DFT results

HSE06 run on a C vacancy near the interface of nitrided SiO2 on the polar faces of 4H-SiC, 3.8 Å into the 4H-SiC from interface 1, the Si face, (0001), of 4H-SiC against nitrided SiO2, at a site bonded to 4 Si (remark: one site in one model; shallow levels aren't counted) finished: stable charge state q at E_F = E_V (4H-SiC) = 2 e, stable defect charge in the n-type limit (E_F = E_CBM) of 4H-SiC = -2 e